Computed values

Crystal; System; Functional; Remark; Result
a bilayer of MoSiGeN4 (N-Si-N-Mo-N-Ge-N from the bottom) on WSi2N4 midway between AbBcBbA BaAcAaB and AbBcBbA CbBaBbC stacking; sites lettered from the bottom, anions in capitals, strained to a common lattice; rev-vdW-DF2 in Quantum ESPRESSO on VASP's geometries; not checked against measurements; E − E(AbBcBbA BaAcAaB) 36.15 meV per unit cell
bilayer of MoSiGeN4 (N-Si-N-Mo-N-Ge-N from the bottom) on MoSi2N4 with its upper layer shifted 5/6 of the cell's long diagonal from AbBcBbA AcCbCcA stacking; sites lettered from the bottom, anions in capitals, strained to a common lattice, AbBcBbA BaAcAaB is at 1/3; r²SCAN+rVV10; not checked against measurements; "E − E(AbBcBbA BaAcAaB) 64.63 meV per unit cell; interlayer distance between facing atomic planes 3.291 angstrom; potential step (top vacuum minus bottom vacuum) -581.0 mV"